Calculated properties

| Formula | Symmetry | Case | Functional | Valence band maximum below the vacuum level [eV] |
|---|---|---|---|---|
| ordered Al0.75Ga0.25P | Cm | (010) face, film thickness 9.6 Å | PBE+D3(BJ) | 5.62 |